(11-20) BaTiH4 surface in R-3m, slab thickness = 5.2 Å by HSE12s (remark: doubtful: it includes the strain energy of another functional's geometry) -> surface energy σ -0.06 J/m2
Ag3PTe4 in Pmn21, (110) surface, 11.3 Å film by hybrid DFT (HSE06) -> surface energy σ 0.07 J/m2
(110) CrPd3Au surface in C2/c, slab thickness = 8.6 Å by MS1 (remark: not the ground state; doubtful: it includes the strain energy of another functional's geometry) -> surface energy σ 1.54 J/m2
(10-11) Ca4Ag2Ga surface in R-3m, slab thickness = 8.8 Å by SevenNet-0 (machine-learned potential) -> surface energy σ 0.44 J/m2
BaCaPt in P4/nmm, (100) surface, 4.7 Å film by optPBE-vdW (remark: doubtful: it includes the strain energy of another functional's geometry) -> surface energy σ 0.37 J/m2
(001) Y2Al surface in Pnma, slab thickness = 14.1 Å by DFT (r2SCAN) (remark: doubtful: it includes the strain energy of another functional's geometry) -> surface energy σ 1.31 J/m2
(110) Co2PdAl3 surface in P4/mmm, slab thickness = 7.9 Å by DFT (r2SCAN) -> surface energy σ 1.93 J/m2
MgRh2Ni in I-4m2, (100) surface, 5.6 Å film by DFT (PBEsol) -> surface energy σ 2.08 J/m2
(010) Mg2Zn3SSe4 surface in Imm2, slab thickness = 8.1 Å by DFT (PBEsol) -> surface energy σ 0.46 J/m2
(100) Na3H2I surface in Immm, slab thickness = 8.6 Å by hybrid DFT (HSE06) -> surface energy σ 0.26 J/m2
(110) Mg3Au2In surface in Pmc21, slab thickness = 4.0 Å by hybrid DFT (HSE06) (remark: doubtful: it includes the strain energy of another functional's geometry) -> surface energy σ 0.82 J/m2
NaAg2AsO4 in I-42m, (100) surface, 9.9 Å film by HISS (remark: doubtful: it includes the strain energy of another functional's geometry) -> surface energy σ 0.67 J/m2
(110) ZrTi3Nb3 surface in P21/m, slab thickness = 7.7 Å by rMS-RPBEl (remark: doubtful: it includes the strain energy of another functional's geometry) -> surface energy σ 2.01 J/m2
Cd2ZnS2Te in Imm2, (010) surface, 6.3 Å film by HSE12+SOC (remark: doubtful: it includes the strain energy of another functional's geometry) -> surface energy σ 0.39 J/m2
(110) Zr5MoRh4 surface in P4/mmm, slab thickness = 4.7 Å by rMS-RPBEl (remark: doubtful: it includes the strain energy of another functional's geometry) -> surface energy σ 1.63 J/m2
(110) HfPt2Au surface in P4/mmm, slab thickness = 12.2 Å by r2SCAN+SOC -> surface energy σ 1.42 J/m2
CsO3Br in R3m, (11-20) surface, 6.4 Å film by MACE-MPA-0 (machine-learned potential) -> surface energy σ 0.17 J/m2
(010) Ca2Zn3In surface in Cm, slab thickness = 9.1 Å by hybrid DFT (HSE06) (remark: doubtful: it includes the strain energy of another functional's geometry) -> surface energy σ 0.91 J/m2
Nb5Cr4Fe in P4/mmm, (110) surface, 6.5 Å film by r2SCAN+rVV10 (remark: doubtful: it includes the strain energy of another functional's geometry) -> surface energy σ 2.62 J/m2
(100) Ir5Rh4 surface in I4/mmm, slab thickness = 4.0 Å by optB88-vdW (remark: doubtful: it includes the strain energy of another functional's geometry) -> surface energy σ 2.80 J/m2
(001) Ti2NbAl9 surface in Immm, slab thickness = 11.5 Å by hybrid DFT (HSE06) (remark: doubtful: it includes the strain energy of another functional's geometry) -> surface energy σ 2.01 J/m2
(010) Ag2Al surface in P21/m, slab thickness = 6.0 Å by DFT-LDA (remark: doubtful: it includes the strain energy of another functional's geometry) -> surface energy σ 1.23 J/m2
(101) PtCuGa4 surface in P4/mmm, slab thickness = 10.1 Å by DFT (PBEsol) -> surface energy σ 1.06 J/m2
(11-20) MgInVCl6 surface in P312, slab thickness = 6.3 Å by DFT (PBEsol) -> surface energy σ 0.19 J/m2